DFT results

According to DFT (PBEsol), tetragonal Sc₂FeGa₄Sn₂ in #139 (remark: without LO-TO splitting) has a highest phonon wavenumber at q = 0 (without LO–TO splitting) of 289 cm⁻¹.